Calculated properties

formula  symmetry  case  method  remark  work function [eV]
cubic Pd-Ag-Zn-In compound PdAgZnIn  F-43m, cubic  (110) surface, film thickness 6.8 Å  GAM  -  4.25
Hf2TaSe6  R-3  sheet, 3 layers  vdW-DF-C09  -  5.08
BaNiRuGe2  I-4m2  (100) surface, 6.1 Å film  HSE03  doubtful  3.32
NiAs-type CoSb  P63/mmc  (11-20) surface, 9.6 Å film  DFT (LDA)  -  4.96